Within PBEsol, Zr$_3$In$_3$Al$_2$ (space group P$\bar{6}$2m, no. 189) is found to have a bulk modulus K of 98 GPa.

Within rigid-ion Morse (force field), Zn$_8$Sn$_3$GeO$_{16}$ (space group Cm, no. 8) is found to have a bulk modulus K of 133 GPa.

ScNbO$_4$ (space group Pnc2, no. 30) was studied in PET-OMAD-S (machine-learned potential), where its bulk modulus K equals 156 GPa.

Within PET-OMat-S (machine-learned potential), Cd3PbSe4 (space group Pm-3m) is found to have a bulk modulus K of 53 GPa.

Within PBEsol, TaAgPtPd (space group I-4m2) is found to have a bulk modulus K of 230 GPa.

MgCd$_3$Zn$_2$S$_6$ (space group P3m1, no. 156) was studied in PBEsol, where its bulk modulus K equals 64 GPa.

HfPtPdAu (space group I$\bar{4}$m2, no. 119) was studied in PET-OMAD-S (machine-learned potential), where its bulk modulus K equals 198 GPa.

Within PET-OMat-S+D3(BJ) (machine-learned potential), Ba$_2$SrCaTe$_4$ (space group I4/mmm, no. 139) is found to have a bulk modulus K of 34 GPa.

Within PET-OMAD-S (machine-learned potential), TiPdSi (space group Pnma, no. 62) is found to have a bulk modulus K of 166 GPa.

Within PBEsol, CsRb2KI4 (space group Cmmm) is found to have a bulk modulus K of 11 GPa.